r2SCAN gives stannite Cu₂HgGeS₄ (100) [I4̄2m, #121] (thickness t = 10.9 Å) a surface energy of 0.7 J/m2.
PBEsol gives tetragonal La1 Pd1 Sb2 (100) [P4/nmm, #129] (thickness t = 6.7 Å) a surface energy of 1.0 J/m2.
r²SCAN+D3(BJ)-ATM gives tetragonal Ca1 Sr5 Zn4 (110) [P4/mmm, #123] (thickness t = 5.4 Å) a surface energy of 0.6 J/m2.
HSE06 predicts that orthorhombic Mo2 Nb1 Ta1 (010) [Cmm2, #35] (thickness t = 9.2 Å) (remark: doubtful: it includes the strain energy of another functional's geometry) has a surface energy of 2.8 J/m2.
BEEF-vdW gives a (112̄0) slab of hexagonal Hf₂S (dihafnium sulfide) [P6₃/mmc, #194] (thickness t = 5.0 Å) (remark: doubtful: it includes the strain energy of another functional's geometry) a surface energy of 1.9 J/m2.
r2SCAN predicts that rhombohedral Al4 Pt2 Rh1 (101̄1) [R3̄m, #166] (thickness t = 10.8 Å) has a surface energy of 1.8 J/m2.
HSE06 predicts that the (100) surface of Ag3Cu [P4/nmm] (7.1 Å film) (remark: doubtful: it includes the strain energy of another functional's geometry) has a surface energy of 1.0 J/m2.
MS-PBEl gives tetragonal Ca2 La1 Y1 (110) [P4mm, #99] (thickness t = 5.3 Å) (remark: doubtful: it includes the strain energy of another functional's geometry) a surface energy of 0.6 J/m2.
PBEsol gives hexagonal As1 Au1 C2 Mn4 (112̄0) [P6̄m2, #187] (thickness t = 4.4 Å) a surface energy of 2.1 J/m2.
PBEsol gives monoclinic Ga2 Pd1 Y2 (010) [C2/m, #12] (thickness t = 4.3 Å) a surface energy of 1.5 J/m2.
HSE06 gives trigonal Cu1 Rh3 Ti2 (101̄0) [P3̄m1, #164] (thickness t = 3.7 Å) (remark: doubtful: it includes the strain energy of another functional's geometry) a surface energy of 2.4 J/m2.
SevenNet-l3i5+D3(BJ) (machine-learned potential) predicts that tetragonal Be1 Mg1 Se2 (110) [I4̄2d, #122] (thickness t = 10.0 Å) has a surface energy of 0.7 J/m2.
PBEsol gives tetragonal Mo1 O4 Zr1 (110) [I4₁/amd, #141] (thickness t = 7.0 Å) (remark: doubtful: two programs disagree under PBEsol) a surface energy of 1.4 J/m2.
PET-OMat-S (machine-learned potential) gives a (110) slab of orthorhombic AlVO₄ (aluminium orthovanadate) [Cmcm, #63] (thickness t = 13.6 Å) a surface energy of 1.3 J/m2.
SCAN+rVV10 gives hexagonal Ac1 At3 (0001) [P6₃/m, #176] (thickness t = 9.8 Å) (remark: doubtful: it includes the strain energy of another functional's geometry) a surface energy of 0.3 J/m2.
HISS gives rhombohedral As3 Ga5 P1 Sb1 (112̄0) [R3m, #160] (thickness t = 8.1 Å) (remark: doubtful: it includes the strain energy of another functional's geometry) a surface energy of 0.7 J/m2.
MACE-MPA-0 (machine-learned potential) gives rhombohedral Ag3 Cu4 (112̄0) [R3̄m, #166] (thickness t = 6.8 Å) a surface energy of 0.9 J/m2.
HSE06 predicts that orthorhombic Ru2 Si1 (010) [Pnma, #62] (thickness t = 8.0 Å) (remark: doubtful: it includes the strain energy of another functional's geometry) has a surface energy of 2.5 J/m2.
r²SCAN+SOC gives the (10-10) surface of ScPt3Al2 [P63/mmc] (3.7 Å film) (remark: doubtful: it includes the strain energy of another functional's geometry) a surface energy of 2.0 J/m2.
BEEF-vdW gives tetragonal Cl1 O3 Sc1 Sr2 (100) [P4/nmm, #129] (thickness t = 10.2 Å) (remark: doubtful: it includes the strain energy of another functional's geometry) a surface energy of 0.8 J/m2.
PET-MAD-S 1.6 (machine-learned potential) gives the (010) surface of IrSnTe4 [C2/m] (8.2 Å film) a surface energy of 0.6 J/m2.
MACE-MPA-0 (machine-learned potential) gives cubic In1 La1 Mg1 Zn1 (110) [F4̄3m, #216] (thickness t = 12.8 Å) a surface energy of 0.7 J/m2.
HISS gives rhombohedral Mg5 Zn1 (101̄0) [R32, #155] (thickness t = 6.2 Å) (remark: doubtful: it includes the strain energy of another functional's geometry) a surface energy of 0.8 J/m2.
PBEsol predicts that the (101) surface of RuNi4Al5 [P4/mmm] (11.4 Å film) has a surface energy of 2.6 J/m2.
GAM predicts that hexagonal Hg2 Yb1 (112̄0) [P6/mmm, #191] (thickness t = 9.7 Å) (remark: doubtful: it includes the strain energy of another functional's geometry) has a surface energy of 0.3 J/m2.
optPBE-vdW predicts that tetragonal Ir1 V8 (110) [I4/mmm, #139] (thickness t = 18.8 Å) (remark: doubtful: it includes the strain energy of another functional's geometry) has a surface energy of 2.9 J/m2.
PBEsol gives rhombohedral Ag2 Al2 Cu1 (112̄0) [R3m, #160] (thickness t = 8.6 Å) a surface energy of 1.2 J/m2.
r²SCAN+rVV10 gives tetragonal Ba1 La1 Ni1 O6 Ru1 (100) [I4̄, #82] (thickness t = 5.5 Å) (remark: doubtful: the run may have ended in a false, metastable or unconverged electronic or spin state) a surface energy of 1.5 J/m2.
HSE12s gives tetragonal Te2 Y1 (100) [P4/nmm, #129] (thickness t = 19.7 Å) (remark: doubtful: it includes the strain energy of another functional's geometry) a surface energy of 0.4 J/m2.
PBEsol gives rhombohedral In1 Sc1 Se2 (112̄0) [R3m, #160] (thickness t = 9.6 Å) a surface energy of 0.6 J/m2.
PBEsol predicts that the (001) surface of Pb2CdTe3 [Immm] (13.2 Å film) has a surface energy of 0.4 J/m2.
PBEsol predicts that tetragonal C3 Hf4 N1 (110) [P4/mmm, #123] (thickness t = 4.6 Å) has a surface energy of 2.1 J/m2.